First-principles data

Crystal  Space group  Method  Electron count per formula unit in the interstitial region
Sr5BiAs2  I4/mcm  r2SCAN+rVV10  0.37
CaLa2Al2  Cmmm  r²SCAN  0.03
Y5Ir2Ga  I4/mcm  r²SCAN  0.06
Sc12Fe6Sb  Im-3  r²SCAN  0.46